Cd7STe6 (space group R3m), (0001) in-plane biaxial strain of -0.5%
functional: Stillinger-Weber (force field)
total energy per atom referenced to zero strain: 0.463 meV atom⁻¹
mean in-plane normal stress in the tension-positive convention: -0.409 GPa